DFT results

- cerium manganese copper arsenide (Ce2Mn3Cu9As7) (space group P-6): PBEsol+DMFT at 600 K with a fixed double counting and no 4f levels on trivalent Ce, paramagnetic charge gap of the paramagnetic DMFT solution 0.0 eV, max. local √⟨m_z²⟩ (DMFT) 3.91 μ_B, maximum persistent local magnetic moment along one axis in the paramagnetic state (DMFT) 3.81 μ_B
- barium nickel boride (Ba3Ni7B2) (space group R-3m): PBEsol+DMFT at 600 K with a fixed double counting, paramagnetic charge gap of the paramagnetic DMFT solution 0.0 eV, DMFT quasiparticle mass enhancement m*/m_b 1.27, linear specific-heat coefficient γ (DMFT, per f.u.) 16.3 mJ/(mol K²), max. local √⟨m_z²⟩ (DMFT) 0.97 μ_B, maximum persistent local magnetic moment along one axis in the paramagnetic state (DMFT) 0.06 μ_B
- V8N (space group P42/mnm): r2SCAN+DMFT at 600 K with a fixed double counting, paramagnetic charge gap of the paramagnetic DMFT solution 0.0 eV, DMFT quasiparticle mass enhancement m*/m_b 1.25, linear specific-heat coefficient γ (DMFT, per f.u.) 25.1 mJ/(mol K²), max. local √⟨m_z²⟩ (DMFT) 1.84 μ_B, maximum persistent local magnetic moment along one axis in the paramagnetic state (DMFT) 0.19 μ_B
- Hf-Co-In compound Hf2CoIn (space group Fm-3m), double counting: fixed, bands: pbesol, kelvin: 600: PBEsol+DMFT at 600 K with a fixed double counting, paramagnetic charge gap of the paramagnetic DMFT solution 0.0 eV, DMFT quasiparticle mass enhancement m*/m_b 2.44, linear specific-heat coefficient γ (DMFT, per f.u.) 29.0 mJ/(mol K²), maximum persistent local magnetic moment along one axis in the paramagnetic state (DMFT) 1.63 μ_B, max. local √⟨m_z²⟩ (DMFT) 1.89 μ_B
- barium neodymium copper oxide (Ba2NdCu3O6) (space group P4/mmm): r2SCAN+DMFT at 600 K with a fixed double counting, paramagnetic (remark: 4f levels left out; 4f moments left out) charge gap of the paramagnetic DMFT solution 0.0 eV, instantaneous local moment from dynamical mean-field theory 0.773 μ_B
- Th2Rh3Sn5 (space group Cmc21): PBEsol+DMFT at 600 K with a fixed double counting, paramagnetic charge gap of the paramagnetic DMFT solution 0.0 eV, DMFT quasiparticle mass enhancement m*/m_b 1.04, linear specific-heat coefficient γ (DMFT, per f.u.) 8.0 mJ/(mol K²), instantaneous local moment from dynamical mean-field theory 1.192 μ_B, DMFT persistent local moment 0.03 μ_B
- niobium nickel arsenide (NbNiAs) (space group Pnma): PBEsol+DMFT at 600 K with a fixed double counting, paramagnetic charge gap of the paramagnetic DMFT solution 0.0 eV, DMFT quasiparticle mass enhancement m*/m_b 1.18, linear specific-heat coefficient γ (DMFT, per f.u.) 1.0 mJ/(mol K²), instantaneous local moment from dynamical mean-field theory 1.724 μ_B, DMFT persistent local moment 0.02 μ_B
- zirconium iron antimonide (Zr6FeSb2) (space group P-62m): r2SCAN+DMFT at 600 K with a fixed double counting, paramagnetic charge gap of the paramagnetic DMFT solution 0.0 eV, DMFT quasiparticle mass enhancement m*/m_b 1.11, linear specific-heat coefficient γ (DMFT, per f.u.) 28.0 mJ/(mol K²), max. local √⟨m_z²⟩ (DMFT) 1.81 μ_B, maximum persistent local magnetic moment along one axis in the paramagnetic state (DMFT) 0.40 μ_B